We ran vdW-DF-C09 on the MoSi<sub>3</sub>C<sub>4</sub> (11-20) surface in P3m1, #156 (film thickness 4.7 Å) and found that its workfunction is 4.8 eV.

When the (110) surface of rock-salt TiN in Fm-3m (5.9 Å film) is calculated with GGA-PBEsol, the workfunction is 3.3 eV. As measured, TiN (Fm-3m) has a work function of 3.9 eV (device electrode).

We ran GGA-PBE on the (0001) surface of corundum-type Ti2O3 in R-3c (6.9 Å film) and found that its workfunction is 3.0 eV. In experiments on Ti2O3 (R-3c), the work function is 3.9 eV (single crystal, (10-12) face, UHV cleaved).

We ran r²SCAN on the GeSb<sub>2</sub>Se<sub>2</sub>Te<sub>2</sub> (10-11) surface in R-3m, #166 (film thickness 3.5 Å) and found that its workfunction is 4.9 eV.